| formula | space group | functional | result |
|---|---|---|---|
| Hf$_2$Mn$_3$Ge$_4$ | No. 69 | DFT (r2SCAN) | calculated E$_g$ 0.00 eV |
| Li6Mg3Tl | P21/m | DFT (r2SCAN) | 450 nm reflectance 78 %; 550 nm reflectance 79 %; 633 nm reflectance 75 %; 650 nm reflectance 74 % |